Computed values

tetragonal InGaAs2 (112) [zincblende (110)]/cubic MgAl2O4 (100) stack, lattice match 4; r2SCAN+rVV10; minimum atom–atom distance between film and substrate 1.90 Å
bilayer with SbI3 on top of HfS2; r2SCAN+rVV10 with HSE06 band edges; conduction band offset of SbI3 with respect to HfS2 0.822 eV
cubic InAs (110)/cubic Na2Se (111) stack; r2SCAN+rVV10; ideal work of separation 0.306 J m⁻²; minimum atom–atom distance between film and substrate 2.79 Å; dipole potential step across the interface 1.38 eV
tetragonal CdZnTe2 (100) [zincblende (110)]/trigonal HfSe2 (0001) heterostructure; r2SCAN+rVV10 with HSE06 band edges; valence band offset of CdZnTe2 with respect to HfSe2 0.503 eV; conduction band offset of CdZnTe2 with respect to HfSe2 1.03 eV